Computed values

crystal & case & method & remark & formation energy (charge +2) [eV] \\
\hline
oxygen vacancy in amorphous In–Sn–O (In:Sn = 5:1) & site mean, E$_{F}$ set to the CBM, μ = ½E(O$_{2}$) & HISS & a learned potential made the glass; not checked against measurements & 2.65 \\